DFT results

compound & symmetry & system & method & remark & result \\
\hline
hafnium nickel silicide (HfNiSi₃) & Cmmm & - & r²SCAN+rVV10 & - & density of states N(E) averaged over approximately EF ± 0.2 eV 0.189 states/eV per atom \\
Mg-Zr compound MgZr₂ & - & (101̄1) slab, approximately 14 Å thick, with Ca on the outermost Mg sites & HSE06 & - & E_vac − EF 3.5 eV \\
PuOsB4 & Cmmm & - & optPBE-vdW & not the ground state & total magnetic moment per atom 0.7 Bohr magnetons per atom \\
SnGeSe4 & - & sheet & EV93 & - & ionization potential (IP) 5.6 eV \\
yttrium cobalt silicide (YCoSi) & P4/nmm & - & PBEsol & - & lowest zone-center optical phonon frequency (negative if imaginary) 135.8 cm-1 \\
CaCuO2 & P4/mmm & Co substituting for Cu, 1 in 8 & r²SCAN & doubtful & density of states N(E) averaged over approximately EF ± 0.4 eV 0.093 states/eV per atom; spin polarization near the Fermi level 1.96 %; M_tot per cell 1.897 μB \\
silver copper oxide (AgCuO₂) & P2₁/c & (010) surface, slab thickness = 8.2 Å & r²SCAN & - & surface formation energy 1.3 J m-2 \\
Sc2NbB6 & P6/mmm & C substituting for B, 8.33% C & r²SCAN & doubtful: the average over energy may be far from the value at the Fermi level itself, and can even change the other way & density of states N(E) averaged over approximately EF ± 0.4 eV 0.112 states/eV per atom \\
InGaSb2 & Pmc21 & (110) surface, 7.7 Å film & PBEsol & - & surface formation energy 0.4 J m-2 \\
AuLaAsH & P3m1 & - & PET-OMat-S (machine-learned potential) & - & Voigt–Reuss–Hill shear modulus 37.95 GPa; VRH-averaged elastic modulus E 97.59 GPa; second-order elastic constant C11 156.4 GPa; second-order elastic constant C12 62.65 GPa; second-order elastic constant C13 48.33 GPa; second-order elastic constant C33 86.80 GPa \\
V-Co compound V₃Co & Pm3̄n & Li-on-Co substitution, substituted fraction x = 1/8 & r²SCAN & - & energy of substitution 2.6 eV \\
NbSnS2Se2 & C2/m & sheet, 2 layers & r²SCAN+D3(BJ) & - & nearest-neighbor distance averaged over all atoms 2.540 Å; vertical distance between the top and bottom atoms 9.231 Å; average interlayer spacing 5.994 Å \\
lanthanum cobalt nickel arsenide (LaCoNiAs₂) & I4̄m2 & - & PBEsol & - & volume per atom 17 Å3/atom \\
chalcopyrite CdSiAs₂ & - & Ru-on-Cd substitution, substituted fraction x = 1/10 & LDA & doubtful: the moment doesn't fit the electron count, so bands are partly filled on this k-mesh & M_tot per cell 1.702 μB; largest local spin magnetic moment μ_spin 0.806 μB \\
titanium palladium silicide (Ti₂PdSi₂) & P4/mbm & neutral Ti vacancy, 30 atoms per supercell, pure elements as reference & HSE06 & doubtful: it includes the strain energy of another functional's geometry & formation enthalpy 2.8 eV \\
beta-InSe & P6₃/mmc & Hg-on-In substitution, substituted fraction x = 1/16 & HSE06+D3(BJ) & doubtful: it includes the strain energy of another functional's geometry & energy of substitution 1.5 eV \\
Ga5Al3P5As3 & Pm & - & r²SCAN & - & a-axis lattice constant 7.938 Å; b-axis length 3.913 Å; c 11.13 Å \\
yttrium palladium silicide (Y₂Pd₅Si₂) & P4/mmm & neutral interstitial Ar atom, 36 atoms per supercell, pure elements as reference & OFR2 & doubtful: it includes the strain energy of another functional's geometry & formation enthalpy 7.2 eV \\
Co-Pt-Cu compound CoPt₂Cu₂ & R3m & (112̄0) surface, slab thickness = 6.7 Å & HSE06 & - & total magnetic moment per atom 0.5 Bohr magnetons per atom \\
Ta-Co-Al compound TaCo₂Al₅ & I4/mmm & - & HSE06 & - & density of states N(E) averaged over approximately EF ± 0.4 eV 0.128 states/eV per atom \\
ordered InP₀.₂₅As₀.₅Sb₀.₂₅ & P4̄2m & neutral Sb-on-P antisite, 32 atoms per supercell, pure elements as reference & HSE06 & doubtful: it includes the strain energy of another functional's geometry & formation enthalpy 0.1 eV \\
strontium bismuth oxide (SrBiO₃) & - & (112̄0) slab, thickness: approx. 12 Å, indexing: ordered cell, substitution: S for outermost O & HSE06 & - & EA 5.0 eV \\
Ti-Nb-Ru compound TiNb₂Ru₃ & P4/mmm & - & HSEsol & - & density of states N(E) averaged over approximately EF ± 0.4 eV 0.707 states/eV per atom \\
titanium vanadium oxide (TiVO₄) & P2₁/m & (010) surface, slab thickness = 7.3 Å & PBEsol & - & E_vac − EF 4.8 eV \\